Computed values

We ran r2SCAN+rVV10 on CuAlBr<sub>4</sub> (space group P-42c) (temp. 300 K) and found that its cubic forces at classical thermal displacements percent of harmonic is 22, its four phonon percent of heat carrying phonons scattering is 24 and its tunnelling percent of conductivity is 14.
When ZrHg<sub>3</sub> (space group Pm-3m) is calculated with PBEsol + SOC, the plasma energy is 4.1 eV, the root mean square Fermi speed is 0.41 ×10⁶ m/s, the states of both spins at Fermi level is 0.80 per eV per atom, the electron phonon coupling lambda is 0.53, the transport electron phonon coupling is 0.69 and the phonon energy below which half of the transport coupling lies is 7.6 meV.
When C<sub>6</sub>H<sub>4</sub>Cl<sub>2</sub>N<sub>2</sub>NiS (space group Pmma) is calculated with r2SCAN+rVV10 and HSE06, the strongest infrared line is 218 cm-1, the strongest infrared line's intensity is 199 km/mol, the total infrared intensity is 1028 km/mol and the highest polar longitudinal frequency is 3228 cm-1.
We ran DFT (r2SCAN) on MgPtTeO6 (space group P42nm) (at 600 K) and found that its cubic forces at classical thermal displacements percent of harmonic is 18, its four phonon percent of heat carrying phonons scattering is 10 and its tunnelling percent of conductivity is 4.